1. ZnSn2PbSe3S [Cm]: r²SCAN+rVV10+SOC ΔH_mix relative to PbSn2ZnS4 (Cm) and PbSn2ZnSe4 (Cm) 7.470 meV per atom